crystal, symmetry, functional, result
Ni₁₄CuSi, Amm2, r²SCAN, density of states at the Fermi level 1.02 per eV per atom
Ti₂AlSn, I4̄m2, r²SCAN, optical reflectivity R at 450 nm 47 %; optical reflectivity R at 550 nm 50 %; optical reflectivity R at 633 nm 53 %; optical reflectivity R at 650 nm 53 %
AmS₂, P2₁/c, r²SCAN, 6d orbital population per Am atom (occupied states) 1.9; 5f orbital population per Am atom (occupied states) 6.5; occupied Am 5f band center relative to the Fermi level -0.72 eV; 3p orbital population per S atom (occupied states) 4.3; occupied S 3p band center relative to the Fermi level -3.06 eV
ScIrPdGa, F4̄3m, r²SCAN, average Bader volume per Sc atom 9.4 Å^3; average Bader volume per Ir atom 22.1 Å^3; average Bader volume per Pd atom 17.7 Å^3; average Bader volume per Ga atom 12.7 Å^3
Rb₃Pu₂HfTe₆, C2/m, r2SCAN+rVV10, 5s orbital population per Te atom (occupied states) 1.7; occupied Te 5s band center relative to the Fermi level -11.48 eV; 5p orbital population per Te atom (occupied states) 4.7; occupied Te 5p band center relative to the Fermi level -3.11 eV
LiTaO₃, P2₁3, r²SCAN, EFG tensor eigenvalue Vzz for Li 0.04 ×10²¹ V/m²; EFG asymmetry parameter η at the Li site 0.00; Li NQCC (absolute value) 0.038 MHz; highest Li NQR frequency 0.019 MHz; EFG tensor eigenvalue Vzz for Ta -22.1 ×10²¹ V/m²; EFG asymmetry parameter η at the Ta site 0.00
YbCu₂Ge₂, I4/mmm, r²SCAN, ε2 at 3 eV excluding the intraband (Drude) term 11; ε2 at 5 eV excluding the intraband (Drude) term 8.7
Ba₃FeSn₂O₉, P3̄m1, r2SCAN+U, Fermi-level DOS projected onto Ba 5d orbitals (per eV per Ba atom) 0.002; Fermi-level DOS projected onto Fe 3d orbitals (per eV per Fe atom) 0.17; Fermi-level DOS projected onto Sn 5s orbitals (per eV per Sn atom) 0.004; Fermi-level DOS projected onto Sn 5p orbitals (per eV per Sn atom) 0.009; Fermi-level DOS projected onto O 2p orbitals (per eV per O atom) 0.11
Lu₂MgCrO₆, P1̄, r2SCAN+U, me* (6° from [100]) 2.0 m₀; effective mass of electrons (6° from the normal to the a–c plane) 14 m₀
LaCo₅Zn₇, Imm2, r²SCAN, 3d orbital population per Zn atom (occupied states) 10; occupied Zn 3d band center relative to the Fermi level -7.51 eV
K2PdBr4Cl2, C2/m, HSE06, calculated band gap 1.43 eV
ZnAl2Se4, I-4, r²SCAN, elastic constant C16 0.8 GPa
KLuBeF₆, P2₁/m, r²SCAN, average Bader volume per K atom 18.6 Å^3; average Bader volume per Lu atom 11.1 Å^3; average Bader volume per Be atom 1.3 Å^3; average Bader volume per F atom 13.9 Å^3
Zr₃TiAs₂, Immm, r²SCAN, mean net atomic charge of Zr from Bader analysis 1.06 e; mean net atomic charge of Ti from Bader analysis 0.68 e; mean net atomic charge of As from Bader analysis -1.93 e
Tl5CoCl8, I-4m2, HSE06, calculated Eg^dir 1.18 eV; calculated fundamental gap including spin–orbit effects 1.17 eV
Zn₃FeInO₆, R3m, r2SCAN+U shifted to the HSE06 gap, n(0) 2.00; high-frequency dielectric constant 4.01; n at 589 nm 2.08; birefringence in the long-wavelength limit 0.034; birefringence at a wavelength of 589 nm 0.045; Abbe's number 16